DFT results

At the rev-vdW-DF2 level, Ru_Se in free-standing monolayer 2H-MoSe<sub>2</sub> (remark: not checked against measurements) shows a formation energy when neutral (from hcp Ru and solid Se) of 4.73 eV.